Calculated properties

rhombohedral Cd2 Hg1 Mg2 Te5 (space group R3m) / r2SCAN+rVV10+SOC / calculated band gap 0.68 eV